First-principles data

## L12 Pt$_3$Mn [Pm-3m]
DFT (r2SCAN) results
density of states within about 0.4 eV of the Fermi level: 0.686 states/eV per atom
spin polarisation near the Fermi level: 17.20 %
largest spin moment on one atom: 4.132 μB
measured: ordered moment = 3.6 μB (Cu3Au type, for Mn, 77 K, neutron diffraction and magnetization)

## B31 nickel monosilicide(0 0 1), 11.0 Å slab
vdW-DF2 results
density of states within about 0.2 eV of the Fermi level: 0.491 states/eV per atom

## triclinic SnW$_2$Te$_4$Se$_2$ [P1]
EV93 results
density of states within about 0.4 eV of the Fermi level: 0.423 states/eV per atom

## tetragonal Sn$_4$Rh(1 1 0) [I4$_1$/acd], 4.4 Å slab
hybrid DFT (HSE06) results
work function: 4.43 eV

## tetragonal RuHf$_2$Ge$_2$(1 0 0) [P4/mbm], 9.6 Å slab
DFT (PBEsol) results
surface energy: 2.13 J/m2

## tetragonal Al$_2$AgTi(1 0 0) [I-4m2], 3.9 Å slab
PBEsol+SOC results
surface energy: 1.79 J/m2

## trigonal Zn$_2$CdS$_2$Te [P3m1], V$_{Cd}^{0}$ defect, 24-atom simulation cell, with respect to the elemental phases
PET-OMAD-S+D3(BJ) (machine-learned potential) results
formation energy: 2.80 eV

## gamma-CuI [F-43m], (110) surface, 12.6 Å film
BLYP results
ionization energy: 4.45 eV
measured: CuI (F-43m): ionisation energy = 5.2 eV